{"formula": "aqueous cleavage of the Ga-O bond of Ga(OH)2(H2O)-OSn(OH)3 (a cluster model of an oxide of In, Ga, Zn or Sn, such as IGZO or ITO) by HF2⁻", "case": "3 additional explicit water molecules, 1 M etchant, pathway in which the metal first binds the incoming group", "xc": "LC-ωPBE-D3(BJ)/SMD//B3LYP-D4", "remark": "this method missed its lab check; the change with temperature is unreliable; the metal has fewer neighbors than in many solids, so may react far more easily than its film; the metal may hold too few waters; ωB97M-V's barriers on metals are below measured ones; forms with a further bridge, which can be much lower, were left out", "lg(k/s⁻¹) per bond from Eyring theory at 80 °C and c(etchant) = 1 mol/L": 7.7}
{"formula": "gas-phase dissociative electron attachment e⁻ + GaCl2(iPr-amd) → GaCl(iPr-amd)⁻ + Cl", "case": "iPr-amd: N,N'-diisopropylacetamidinato", "xc": "B2GP-PLYP-D3(BJ)//ωB97X-D3(BJ)", "remark": "not checked against measurements", "minimum energy thermochemically required for the reaction at 0 K [eV]": 2.82}
{"formula": "glassy In2O3", "case": "In atom (bonded to 5 O; 2.73 Å from the defect) at an O vacancy holding two H (charge +2; as one H on metal and a hydroxyl; the missing O was bonded to 3 In; nearest metals In at 2.2 Å, In at 2.3 Å, In at 2.4 Å, In at 3.2 Å and In at 3.2 Å)", "xc": "HSE06 on r2SCAN geometries", "remark": "such values missed their lab check, which had only other elements; a learned potential made the glass", "C_Q (e²qQ/h) of ¹¹⁵In [MHz]": -150}
{"formula": "AlSc", "sg": "Pm-3m", "case": "vacancy-mediated migration of vanadium, Al sublattice, paired with V_Al, rich limits at the elemental references or the onset of spontaneous vacancy formation, other compounds not considered", "xc": "PBEsol on r2SCAN geometries", "remark": "the same calculation in r2SCAN missed its lab check; the whole cell distorts, so it may depend on the cell's size; an upper bound; diffusion in real samples may be far faster", "Sc-rich activation energy for diffusion via equilibrium vacancies [eV]": 3.39, "Al-rich activation energy for diffusion via equilibrium vacancies [eV]": 4.32}
{"formula": "hexagonal Al0.67Sc0.33N (layered, basal planes fixed flat) with site occupancies of 8.33% Zn (cation) and 8.33% O (anion)", "case": "fully relaxed, single Al28Sc16Zn4N44O4 SQS", "xc": "HSE06 on r2SCAN+rVV10 geometries", "remark": "this method missed its lab check", "computed band-gap energy (counting any defect levels) [eV]": 2.80}
{"formula": "cluster of 3 Ru atoms on the 2×1-reconstructed Si(100) surface with one H adsorbed on each dimer atom", "case": "lowest-energy configuration found, surface reaction allowed", "xc": "r2SCAN+rVV10", "remark": "an atom lies within the surface; the lowest form lies wholly beneath the top layer; it reacts with the surface, and a lower structure may well be missing", "nearest-neighbor distance to a surface Si atom [Å]": 2.37, "μ_spin(cluster), Hirshfeld [μ_B]": 0.0}
{"formula": "Mn_4 on TiN(111):O, with O in all sites of the next N layer", "case": "without surface reaction", "xc": "PBEsol", "remark": "the same calculation in r2SCAN+rVV10 missed its lab check; an idealized termination", "energy difference between heaped or upright and flat-lying structures (former minus latter) [eV]": 0.34}
{"formula": "the reaction Hf(NH3)I4* → Hf(NH2)(HI)I3* on Hf/N-terminated HfN(100)", "xc": "optB88-vdW//rev-vdW-DF2", "remark": "this method puts whole depositions too far uphill", "ΔrE for separately adsorbed species [eV]": 1.32}
{"formula": "Pd at the coincidence interface of Mo(110) with Ti-terminated TiN(111)", "case": "most stable site, one solute atom per 0.98 nm², matched at 14:13 surface cells, rotated by 0.8°, TiN strained by 0.2% and -2.7%", "xc": "r2SCAN", "remark": "an idealized interface, with no sites tried inside the TiN", "solute-to-nearest-Ti distance for the Pd solute [Å]": 2.65, "solute-to-nearest-Mo distance for the Pd solute [Å]": 2.74, "solute-to-nearest-N distance for the Pd solute [Å]": 3.46, "Bader charge of the Pd solute [e]": -1.14, "atomic magnetic moment of the Pd solute, Hirshfeld partitioning [μ_B]": 0.00, "V_Vor(Pd solute) [Å^3]": 16.6}
{"formula": "bcc tantalum", "case": "Co-vacancy complex (V_Ta–Co_Ta), most stable configuration on the diffusion path", "xc": "RPBE", "remark": "the same calculation in PBEsol missed its lab check", "relaxation volume ΔV_rel [Å^3]": -16.6}
{"formula": "theta-Al2O3", "sg": "C2/m", "case": "N migration by the vacancy mechanism, path: the lowest for long-range travel along one line, on O's site, paired with a vacancy of O, charge -1", "xc": "DD-r2SCAN", "remark": "not checked against measurements", "activation barrier for hopping [eV]": 4.84}
{"formula": "wurtzite zinc oxide", "case": "Cu-for-Zn substitution (Cu_Zn), q = +1, spin state 2S = 2", "xc": "HSE06", "remark": "its small supercell probably lowers the symmetry; from a small supercell, whose images affect the defect strongly", "nearest-neighbor Cu–O distance [Å]": 1.89, "radial force constant of the shortest Cu–O pair [eV/Å²]": 8.3, "Cu–O distance (2nd to 3rd nearest O atoms) [Å]": 1.90, "bond-stretching force constant between copper and each of its 2nd to 3rd closest oxygen atoms [eV/Å²]": 6.5, "4th shortest Cu–O interatomic distance [Å]": 1.92, "bond-stretching force constant k between Cu and its 4th closest O atom [eV/Å²]": 6.2}
{"formula": "Rh solute atom at the [001] symmetric tilt Σ5 (310) grain boundary in face-centred cubic Cu", "case": "solute concentration at the boundary of 1 atom/0.81 nm²", "xc": "PBEsol", "remark": "the same calculation in r2SCAN missed its lab check", "impurity segregation energy from substitutional solution in bulk copper, energetically most favourable site (negative if bound) [eV]": -0.26}
{"formula": "amorphous In-Zn mixed oxide with a molar In-to-Zn ratio of 1:5", "case": "Zn atom (bonded to 4 O; 3.39 Å from the defect) at an O vacancy holding one H (charge +1; as H on metal; the missing O was bonded to 2 In and 2 Zn; nearest metals Zn at 2.0 Å, In at 2.2 Å, Zn at 2.3 Å, In at 2.4 Å and In at 2.8 Å)", "xc": "r2SCAN", "remark": "not checked against measurements; a learned potential made the glass; without the cell's charged background, about 0.2 eV higher per unit of positive charge; with the core hole its sign may differ", "Zn 1s BE shift (initial state only) vs. mean Zn BE of the defect-free film [eV]": -0.23, "initial-state chemical shift of the Zn 1s XPS binding energy from the same atom's defect-free value [eV]": 0.02}
{"formula": "SiO2 on Si0.5Ge0.5(001) pseudomorphic to Si", "case": "Si dangling bond (backed by two Si and one Ge, a centre of the Pb family) near the interface, 0.9 Å into the Si0.5Ge0.5 from interface 1, total charge 0, reaction: Si• + H2O → Si-OH + H", "xc": "LC-ωPBE", "remark": "one path at one site in one model; the bonds that change differ from those named; the released atom ends up bonded, not free; may include a change elsewhere in the stack; not checked against measurements", "Ea,rev [eV]": 1.36}
{"formula": "free-standing (001)-cut membrane of rutile-structured TiO2 (P42/mnm) comprising 10 cationic layers", "case": "2×2 supercell of 84 Å², on each face 2 O sites each replaced by 2 Cl", "xc": "r2SCAN+rVV10", "remark": "not checked against measurements", "average bond length d_avg of Cl at the surface (cation coordination number 1) [Å]": 2.26, "average Bader charge q(Cl) at surface sites with 1 nearest-neighbour cation [e]": -0.59, "average surface M–O_2c bond length [Å]": 1.82, "Bader partial charge averaged over surface oxygen atoms bridging 2 cations [e]": -1.06}
{"formula": "subsurface interstitial O under the Al/Ru-terminated RuAl(110) surface", "case": "the most weakly bound atom of an adsorbed layer of 10.5 O atoms/nm² (8 per cell), with the others left on the surface, most stable site 2.15 to 4.3 Å deep", "xc": "r2SCAN+rVV10 on rescaled rev-vdW-DF2 geometries", "remark": "the same calculation in rev-vdW-DF2 missed its lab check on pure metals; the slab may have a lower magnetic state", "relative energy (on-surface oxygen taken as zero) [eV]": 1.76}
{"formula": "EBCHDRu/O2 thermal ALD process for Ru on Ru(10-11)", "case": "doses: 10 Pa for 2 s then 100 Pa for 10 s, with 5 s purges, PhEt: ethylbenzene, chd: 1,3-cyclohexadiene", "xc": "a mean-field microkinetic model on r2SCAN+rVV10//rev-vdW-DF2 (worse than guessing on published processes)", "remark": "this model missed its lab check; the model has no sink for the precursor's carbon, so any that stays limits growth; saturation is unsure, as dense layers rebuild the surface; no growth of Ru, with solid RuO2 favoured; that may be false, as this functional puts deposition too far uphill; the lack of growth may be false, as a ligand can't leave in the model", "net per-cycle Ru growth at 100 °C [atoms/nm²]": 0.00, "net per-cycle Ru growth at 200 °C [atoms/nm²]": 0.00}
{"formula": "a shorted capacitor of tetragonal (P4mm) PbZr0.5Ti0.5O3 (001) between TiN(001) electrodes", "case": "17 cation planes thick, ending in (Zr,Ti)O2, ordered alloy, rock-salt TiN strained to fit the film, abrupt single-domain model", "xc": "r2SCAN+rVV10", "remark": "not checked against measurements", "electrode ε2 (lower principal value, matched to film, tensile +) [%]": -5.5, "higher principal misfit strain in the electrode fitted to the film (+ tensile, − compressive) [%]": -5.5}
{"formula": "clean (111) surface of aluminum", "case": "O atom (bonded to Ru, and to Al of the surface; one of 3 alike) of intact adsorbed RuO4, adsorbate coverage of 0.91 per nm²", "xc": "r2SCAN ΔSCF on r2SCAN+rVV10 geometries", "remark": "its lab check passed, but had no case like this; at best metastable, as a reacted form is lower", "EB(O 1s) (EF = 0, calibrated to one experimental line) [eV]": 529.37}
{"formula": "clean Ge(001)-(2×1) apart from the reaction site", "case": "reaction F* + H* → HF(g) (recombinative desorption) at the two atoms of one dimer (Ge-F and Sn-H), 2.56 nm² supercell", "xc": "transition-state theory on rev-vdW-DF2//r2SCAN+rVV10", "remark": "r2SCAN+rVV10 missed its lab check on barriers", "common logarithm of the reaction rate constant over the barrier (s⁻¹) at T = 300 °C": 1.1, "common logarithm of the reaction rate constant over the barrier (s⁻¹) at T = 400 °C": 2.9, "common logarithm of the reaction rate constant over the barrier (s⁻¹) at T = 500 °C": 4.2}
{"formula": "a-InGaZnO (In:Ga:Zn = 1:3:2)", "case": "Ga atom (bonded to 4 O; 3.77 Å from the defect) at an O vacancy (charge 0; the missing O was bonded to 2 Ga and 1 Zn; nearest metals Ga at 1.7 Å, Ga at 1.7 Å, Zn at 2.8 Å, Ga at 3.2 Å and Ga at 3.3 Å)", "xc": "HSE06 on r2SCAN geometries", "remark": "such values missed their lab check; a learned potential made the glass", "⁷¹Ga quadrupolar coupling constant C_Q [MHz]": -7.4}
{"formula": "interstitial H near the interface of amorphous Al2O3 on monolayer MoS2", "case": "1.0 Å into the amorphous Al2O3 from interface 1, bonded to 1 O at charge +1, bonded to 1 S at charge -1", "xc": "TASK", "remark": "one site in one model; shallow levels aren't counted", "stable charge state across the band gap of monolayer MoS2 [e]": 1}
{"formula": "Si3Ge (P-4m2) doped with bismuth to 1.9×10²⁰ cm⁻³ (0.521% of the silicon sites)", "case": "ordered alloy, charge-neutral dopants repeated periodically, Si_2Ge_2-coordinated site, cell at the pristine-host r2SCAN lattice, site symmetry mm2 (C2v), spin-orbit omitted", "xc": "LAK on r2SCAN geometries", "remark": "the same calculation in HSE06 missed its lab check; another form is close in energy, and other methods may prefer it; the sampled k-points may miss some valleys", "m*_opt (undoped host + jellium, same electron concentration) [m0]": 0.444, "intraband plasma frequency of the pure host at equal electron doping with a homogeneous neutralizing background [eV]": 0.765}
{"formula": "AlN(0001) with OH on three of every four top Al atoms and H2O on the fourth, with adsorbed CF2", "case": "not dissociated, surface concentration 1.00E14 cm-2", "xc": "HSE06-D3//r2SCAN+rVV10", "remark": "not checked against measurements; the slab has an unscreened polarization field; the surface is metastable, as it has a lower form; at best metastable, as a reacted form is lower in r2SCAN+rVV10", "adsorption energy, negative when adsorption is favourable [eV]": -0.33}
{"formula": "clean (110) surface of molybdenum", "case": "Al atom (in C2H6Al; bonded to 2 C, and to 3 Mo of the surface) of the adsorbed product of the step AlHMe2 → AlMe2* + H*, adsorbate coverage of 0.89 per nm²", "xc": "r2SCAN ΔSCF on r2SCAN+rVV10 geometries", "remark": "its lab check passed, but had no case like this; its calibration, in a metal, may not carry over; the product may have lower forms", "EB(Al 2p3/2) (EF = 0, calibrated to one experimental line) [eV]": 72.24}
{"formula": "titanium", "sg": "P63/mmc", "case": "Mn replacing Ti at the peak of the γ-surface path for a 1/3[-12-10] displacement on (10-10)", "xc": "r2SCAN", "remark": "this method probably overstates the magnetism", "m_Mn at the fault-plane nearest site [μ_B]": 3.62, "μ(Mn) far from the fault [μ_B]": 3.60}
{"formula": "defect complex of an oxygen vacancy and an added fluorine atom near the a-ZrO2/a-Al2O3 heterointerface", "case": "in the amorphous Al2O3, 0.1 Å away from interface 1", "xc": "HSE06", "remark": "one site in one model; this method missed its lab check", "isotropic hyperfine coupling constant A_iso of the 91Zr nucleus with the most spin density, charge state 0 [MHz]": -21.2}
{"formula": "Te on Si's site near the interface of pseudomorphic Si0.75Ge0.25 on Si(001)", "case": "2.0 Å on the Si side of interface 1, site bonded to 4 Si atoms", "xc": "HSE06", "remark": "one site in one model; this method missed its lab check", "thermodynamic charge-state transition energy (+1/0) from the top of the silicon valence band [eV]": 1.00, "distance of the (+1/0) trap level below EC of Si [eV]": 0.13}
{"formula": "amorphous In-Ga oxide (In:Ga = 1:1)", "case": "O atom (bonded to 3 Ga; 2.91 Å from the defect) at an O vacancy holding two H (charge +2; as one H on metal and a hydroxyl; the missing O was bonded to 3 Ga; nearest metals Ga at 1.9 Å, Ga at 2.0 Å, Ga at 2.4 Å, In at 3.3 Å and Ga at 3.3 Å)", "xc": "HSE06 on r2SCAN geometries", "remark": "such values missed their lab check; a learned potential made the glass", "¹⁷O NMR quadrupolar coupling parameter C_Q [MHz]": 6.38}
{"formula": "aluminum on the gallium site near the interface of a-Al2O3 on a-InGaZnO4", "case": "0.3 Å into the amorphous InGaZnO4 from interface 2, at a site bonded to 5 O, Fermi level at the VBM of amorphous InGaZnO4, against fcc Al and α-Ga", "xc": "HSE06", "remark": "one site in one model; a hybrid's energy for a metal is a doubtful reference; not checked against measurements", "ΔEf, charge state +1 [eV]": -4.06, "ΔEf, charge state 0 [eV]": -2.71}
{"formula": "α-cristobalite SiO2(101) surface with 4.9 single silanol groups per nm²", "case": "band of the Mo-O stretch of O bonded to Mo (the higher in wavenumber of 2 such; one mode per cell) at the reacting site after the step O-SiMe3* + MoO2Cl2 → O-MoO2Cl* + SiMe3Cl (earlier: SiMe3(NMe2) binds at O-H and loses NMe2 as HNMe2), 1.6 nm² surface cell", "xc": "rev-vdW-DF2", "remark": "the product may have lower forms", "bond length averaged over the stretching bonds [Å]": 1.687}